crystal, symmetry, method, result
Nb₅Fe, "P4/mmm, No. 123", r²SCAN, softest optical mode frequency at q = 0 (negative if unstable) 67.41 cm^-1
VWCN, "Pm, No. 6", GGA-PBEsol, bulk modulus B0 371 GPa